Within r2SCAN, an N dangling bond (backed by two Si) with added CH3 near the interface of Si4O5N2 on Si(001) (4.5 Å into the a-Si4O5N2 from interface 2) (remark: one site in one model; the site was built around H, so may be tight; a lower structure may be missing; not checked against measurements) is found to have a passivation reaction energy (negative if exothermic) exchanging atoms with graphite and H2 molecules (Fermi level at mid-gap of Si) of -1.40 eV and an energy of passivation by CH4 with elimination of 1/2 H2 (EF midway between the Si VBM and CBM, negative if exothermic) of -0.16 eV.